Calculated properties

DSH gives RbC (space group P-62m) a calculated VBM–CBM gap of 6.9 eV. HISS gives AgCuBi2S2Te2 (space group C2) a calculated VBM–CBM gap of 1.0 eV. r2SCAN meta-GGA predicts that NaLi4NBr2 (space group R-3m) has a calculated VBM–CBM gap of 2.1 eV. GGA-PBEsol gives Sn4Pb2SeTe5 (space group P3m1) (remark: doubtful: the gap is so narrow that the bands may be crossed or inverted) a calculated VBM–CBM gap of 0.0 eV. r2SCANh gives Cu2CdSnS2Te2 (space group C2) a calculated VBM–CBM gap of 0.8 eV. HSE06+D3(BJ) predicts that HfPt2Se5Te (space group P3m1) ((0001)-plane biaxial strain: -2.4%) has a calculated VBM–CBM gap of 0.5 eV. HSE06 hybrid DFT predicts that K3In2I5 (space group I4/mmm) has a calculated VBM–CBM gap of 2.3 eV. HSE06 hybrid DFT predicts that Ga4N2AsSb (space group P3m1) has a calculated VBM–CBM gap of 0.0 eV.